formula & case & functional & remark & result \\
\hline
MgB2(10-10) (P6/mmm)/CuNbO3(110) (C2/m) stack & - & r2SCAN+rVV10 with HSE06 band edges & this method failed a lab check: a barrier's change between two metals on one substrate & electron barrier 1.14 eV; hole barrier 1.10 eV \\
Ti(0001) coating on rhombohedral trifluoride-structured AlF3(11−20) & - & r2SCAN+rVV10 with HSE06 band edges & the interface didn't stay intact & electron barrier 3.02 eV \\
Pt in place of Sc at the interface of Sc3Si5(11-20) on Si(001) & 1.12×10¹⁴ per cm² & HSE06 & another sort of site lies lower; an idealized interface; the same calculation in r2SCAN failed its lab check & electron barrier 0.26 eV; hole barrier 0.89 eV \\
Ru(0001) coating on bismite-structured Bi2O3(010) & - & r2SCAN+rVV10 with HSE06 band edges & - & electron barrier 1.18 eV \\
Mo(110) on ScN(001) (rock salt structure) & - & r2SCAN+rVV10 with HSE06 band edges & - & electron barrier -0.23 eV \\
Na(110) coating on Si-ended X1 oxyorthosilicate-structured La2SiO5(010) & - & r2SCAN+rVV10 with HSE06 band edges & - & electron barrier 0.97 eV \\
Cmcm LaRh(010) on P21/c As2S3(010) & - & r2SCAN+rVV10 with HSE06 band edges & this method failed a lab check: a barrier's change between two metals on one substrate & electron barrier 1.40 eV; hole barrier 1.30 eV \\
Ni(001) on MgSiN2(100) (β-NaFeO2 structure) & - & r2SCAN+rVV10 with HSE06 band edges & - & electron barrier 3.27 eV \\
Ag(111) coating on orthorhombic perovskite-structured NaTaO3(120) & - & r2SCAN+rVV10 with HSE06 band edges & - & electron barrier 0.10 eV \\
Cu(111) coating on zircon-structured HfSiO4(100) & - & r2SCAN+rVV10 with HSE06 band edges & - & electron barrier 2.69 eV \\
In(101) on Al2O3(0001) (corundum structure) & - & r2SCAN+rVV10 with HSE06 band edges & - & electron barrier 4.86 eV \\
Pm-3m Sr3SnO(110) on F-43m ZnSe(110) & - & r2SCAN+rVV10 with HSE06 band edges & this method failed a lab check: a barrier's change between two metals on one substrate & electron barrier 0.35 eV; hole barrier 1.99 eV \\